First-principles data

Crystal; Space group; System; Theory; Remark; Result
La2Sc; R32; Ca substituting for La (next to 6 La and 6 Sc), 1 in 16; PBEsol; -; density of states within about 0.4 eV of the Fermi level 1.597 states/eV per atom
Sc4PdGa3; Pmm2; neutral Pd vacancy, 32-atom cell; r²SCAN-L; -; density of states within about 0.4 eV of the Fermi level 0.827 states/eV per atom
Ti2TaSb; P4_2/mmc; -; r²SCAN+SOC; -; density of states within about 0.4 eV of the Fermi level 1.203 states/eV per atom
Mn3FeNi12; Cmmm; -; LDA; -; "density of states within about 0.4 eV of the Fermi level 0.983 states/eV per atom; spin polarisation near the Fermi level -10.50 %; largest spin moment on one atom 3.462 μB"
HfTi2V2N5; I4/mmm; -; PBEsol; -; density of states within about 0.4 eV of the Fermi level 0.570 states/eV per atom
ordered Ta0.75Nb0.25Au2; Immm; -; r2SCAN; -; "density of states within about 0.4 eV of the Fermi level 0.324 states/eV per atom; shear modulus (Hill average) 67.66 GPa; Young's modulus (Hill average) 182.9 GPa; energy of mixing from NbAu2 and TaAu2 in the P6/mmm structure -1.263 meV/atom; Poisson's ratio (Hill average) 0.352; longitudinal speed of sound in a polycrystal 4.069 km/s"
inverse Heusler Fe2CoGe; -; Cd-for-Ge substitution, 1 in every 8 substituted; PBEsol; doubtful: the average over energy may be far from the value at the Fermi level itself, and can even change the other way; "density of states within about 0.4 eV of the Fermi level 0.683 states/eV per atom; spin polarisation near the Fermi level -7.83 %"
delta′-niobium mononitride; P6_3/mmc; -; r²SCAN+D3(BJ)+SOC; -; density of states within about 0.4 eV of the Fermi level 0.189 states/eV per atom
La2RuNi3Si4; P-4m2; Cu-for-Ru substitution, 1 in every 4 substituted; AM05; -; density of states within about 0.4 eV of the Fermi level 0.542 states/eV per atom
MgScPt; P31m; In substituting for Mg, 1 in 9; PBEsol; -; density of states within about 0.4 eV of the Fermi level 0.741 states/eV per atom
Pd7Ag6; R-3m; neutral Ag vacancy (8-fold site), 52-atom supercell; PBEsol; -; density of states within about 0.4 eV of the Fermi level 0.605 states/eV per atom
yttrium dicarbide (YC2); C2/m; N-for-C substitution (next to 1 C), 1 in every 16 substituted; HSE06; -; density of states within about 0.4 eV of the Fermi level 0.110 states/eV per atom
Zr5Ti2N7; I4/mmm; -; PBEsol; -; density of states within about 0.4 eV of the Fermi level 0.379 states/eV per atom
Zr3NbCo8; R3m; Ta-for-Zr substitution (next to 12 Co, 1 Nb and 3 Zr), doped with 11.1% tantalum; r2SCAN; -; density of states within about 0.4 eV of the Fermi level 1.246 states/eV per atom
Cr3Ge; Pm-3n; Ni substituting for Ge, 1 in 8; HSE06; -; density of states within about 0.4 eV of the Fermi level 0.547 states/eV per atom
SrVNiAs2; I-4m2; neutral Ni vacancy, 25-atom supercell; AM05; -; "density of states within about 0.4 eV of the Fermi level 0.549 states/eV per atom; spin polarisation near the Fermi level 46.71 %; net spin moment of the cell 4.991 μB; largest spin moment on one atom 1.281 μB"
W2RuCuAl4; Pmm2; neutral Cu-on-W antisite (14-fold site), 32-atom supercell; HSEsol; -; density of states within about 0.4 eV of the Fermi level 0.299 states/eV per atom
Hf4Zn; Fmmm; -; r2SCAN; -; density of states within about 0.4 eV of the Fermi level 0.937 states/eV per atom
Au2Cu2Sn3Bi; P3m1; neutral Cu-on-Au antisite (next to 3 Bi, 2 Cu and 3 Sn), 32-atom supercell; AM05; -; density of states within about 0.4 eV of the Fermi level 0.412 states/eV per atom
MnAu14Ge; Amm2; neutral interstitial Mn, 32-atom supercell; PBEsol; -; "density of states within about 0.4 eV of the Fermi level 0.380 states/eV per atom; spin polarisation near the Fermi level -14.88 %; net spin moment of the cell 11.5 μB; largest spin moment on one atom 3.814 μB"
Au7AgIn2Sn2; C2/m; Ga-for-Sn substitution, 1 in every 4 substituted; r2SCAN; doubtful; density of states within about 0.4 eV of the Fermi level 0.347 states/eV per atom
CrMn2Pt; P4/mmm; -; v2-sregTM; doubtful; "density of states within about 0.4 eV of the Fermi level 0.859 states/eV per atom; spin polarisation near the Fermi level -32.39 %; largest spin moment on one atom 2.496 μB"
Ta2TiSiC4; P3m1; W-for-Ta substitution (site 1 of 2), 1 in every 8 substituted; PBEsol; -; density of states within about 0.4 eV of the Fermi level 0.424 states/eV per atom
ordered W0.6Mo0.4Ge0.2Si1.8; Fmm2; neutral Ge-on-W antisite (next to 3 Ge and 7 Si), 45-atom supercell; r2SCAN; -; density of states within about 0.4 eV of the Fermi level 0.186 states/eV per atom